Simulation summary

Pb2ZrTiO6(010) slab (#8), half a layer of O termination above Pb2ZrTiO2, from the bulk band edges
functional: HSE
ionization energy: 6.82 eV